Calculated properties

At the harmonic transition-state theory on RPBE//rev-vdW-DF2 level, the AlI<sub>3</sub>* → AlI<sub>2</sub>* + I* step on an Al<sub>3</sub>Sc(111) slab with Al/Sc termination and 2.5 Me-amd per nm² already adsorbed (2.03 nm² cell, Me-amd: N,N'-dimethylacetamidinate) (remark: an adsorbed state may be short-lived; it may split as it lands; may be too fast, as any rise to the separated fragments isn't counted) shows a log10 of the forward rate constant in s⁻¹ at 200 °C of 10.6, a log10 of the forward rate constant in s⁻¹ at 300 °C of 11.0 and a log10 of the forward rate constant in s⁻¹ at 400 °C of 11.2.
At the harmonic transition-state theory on r2SCAN+rVV10//rev-vdW-DF2 level, the reaction Si2Cl6* → 2 SiCl3* on Si-terminated C54-TiSi2(111) precovered with 1.7 C6H6 per nm² (1.82 nm² cell) (remark: the same calculation in rev-vdW-DF2 missed its lab check on clean surfaces' barriers; only an estimate, as no saddle converged; may be too fast, as any rise to the separated fragments isn't counted) shows a log10 of the forward rate constant in s⁻¹ at 200 °C of 4.8, a log10 of the forward rate constant in s⁻¹ at 300 °C of 6.1, a log10 of the forward rate constant in s⁻¹ at 400 °C of 7.1 and a decadic logarithm of the reactive sticking coefficient at 300 °C in the absence of blocking by the layer of -5.4.